Computed values

Calculations on missing O atom near the interface of amorphous HfO2 with amorphous In3GaZn2O8 (0.5 Å into the amorphous In3GaZn2O8 from interface 1, total charge 0, reaction: the O vacancy + H2 → 2 H on its cations) with r2SCAN+rVV10 + transition-state theory with a kT/h prefactor (remark: one path at one site in one model; not checked against measurements) yield a log10(kf/s⁻¹) with zero-point energy correction at 125 °C of 1.9, a log10(kf/s⁻¹) with zero-point energy correction at 400 °C of 6.6, a log10 of the ZPE-corrected reverse rate constant in s⁻¹ at 125 °C of 2.1 and a log10 of the ZPE-corrected reverse rate constant in s⁻¹ at 400 °C of 6.7. Calculations on HfI4 adsorbed on a full inhibitor layer of bis(dimethylamino)dimethylsilane (bound by SiMe2(NMe2)2 → SiC4H12N* + C2H6N*; 1.3 per nm²), less one molecule per cell, on clean W(110) (1.48 nm² supercell, gas pressure 10 Pa) with transition-state theory on r2SCAN+rVV10 (remark: not checked against measurements; with estimated vibrations) yield a log10 of the equilibrium fractional coverage of the molecular (non-dissociated) precursor state at 250 °C, ignoring its reactions of 0.0.